r2SCAN+rVV10 gives LiAgBr2 (R-3m) a largest Brillouin figure n⁷p²/ρv of 395.4 10⁻⁹ m² s/kg, a change of the mean refractive index with pressure of 15.93 10⁻³ per GPa, a largest stress-optic coefficient of 32.5 per TPa and a largest acousto-optic figure of merit for longitudinal sound of 19.21 10⁻¹⁵ s³/kg.